Calculated properties

According to r²SCAN+rVV10, bilayer Sr(OH)2(H2O) (remark: this method failed a lab check: normal stiffness) has a normal stiffness per unit area of 153 GPa/nm.
According to r²SCAN+rVV10, CuPN$_{2}$ (100) covered by TaS$_{2}$ (0001) has a minimum interfacial distance of 2.17 Å and an interface dipole Δ of 1.01 eV.
At the r²SCAN+rVV10 with HSE06 band edges level, BaZrN$_{2}$ (001) with a NiAl (110) overlayer (remark: this method failed a lab check: a barrier's change between two metals on one substrate) shows an n-type barrier height of 0.800 eV and a p-type barrier height of 1.18 eV.
According to r²SCAN+rVV10 with HSE06 band edges, a film of AlAs (110) on trigonal GeO$_{2}$ (10$\bar{1}$0) has a VBO (AlAs − GeO$_{2}$) of 2.96 eV and a CBO (AlAs − GeO$_{2}$) of -0.495 eV.
At the r²SCAN+rVV10 with HSE06 band edges level, a film of CaCd$_{2}$As$_{2}$ (0001) on hexagonal CdSe (0001)A shows a VBO (CaCd$_{2}$As$_{2}$ − CdSe) of 1.27 eV and a CBO (CaCd$_{2}$As$_{2}$ − CdSe) of 0.722 eV.
At the HSE06 with r²SCAN's spin-orbit shift level, monolayer MgBr$_{2}$ stacked on monolayer SnS shows a computed energy gap of SnS of 2.13 eV and a computed energy gap of MgBr$_{2}$ of 5.90 eV.
At the r²SCAN+rVV10 with HSE06 band edges level, a film of TlBiTe$_{2}$ (10$\bar{1}$4) on HgCdTe$_{2}$ (100) [zincblende (110)], lattice match 3 shows a VBO (TlBiTe$_{2}$ − HgCdTe$_{2}$) of 0.0266 eV and a CBO (TlBiTe$_{2}$ − HgCdTe$_{2}$) of -0.209 eV.
According to r²SCAN+rVV10 with HSE06 band edges, the Y (0001)/CaF$_{2}$ (110) (fluorite structure) interface has an n-type barrier height of 2.30 eV.
At the r²SCAN+rVV10 level, Mo$_{2}$N (001) covered by CoPt (001) shows a work of separation W$_{sep}$ of 3.67 J/m^2, a minimum interfacial distance of 2.19 Å and a contact potential difference of 0.678 eV.
According to r²SCAN+rVV10 with HSE06 band edges, BaSrTi$_{2}$O$_{6}$ (110) [perovskite (100)] with an Au (100) overlayer (remark: this method failed a lab check: a barrier's change between two metals on one substrate) has an n-type barrier height of 0.298 eV and a p-type barrier height of 3.01 eV.
According to r²SCAN+rVV10 with HSE06 band edges, a film of LaAsTe (001) on GaAs (100) has a VBO (LaAsTe − GaAs) of 0.155 eV and a CBO (LaAsTe − GaAs) of -0.696 eV.
According to r2SCAN meta-GGA, Zn$_{2}$Ca in Imma has an energy liberated by reaction with solid Al of 0.37 eV per Al atom and a relative mass increase Δm/m$_{0}$ for the first Al uptake step of 31.6 %.